low-density amorphous InGaZnO4 (4.75 g/cm³), O atom (bonded to 3 In and 1 Zn at 1.95 to 2.25 Å), defect-free, quenched sample 3
functional: HSE06 on r²SCAN geometries
remark: such values missed their lab check; a learned potential made the glass
¹⁷O quadrupole coupling constant (C_Q): 2.75 MHz